DFT results

single Zn adatom on the Pd(111) surface by PBEsol → nearest-neighbour distance to Pd at the saddle point for the most facile hop 2.39 angstrom, elevation above the unadsorbed surface's outermost atom at the activated state of the easiest hop 1.86 angstrom, Bader charge in the transition state (TS) of the easiest hop 0.40 e, magnitude of the adatom's Hirshfeld spin moment at the transition state of the lowest-barrier hop 0.00 μ_B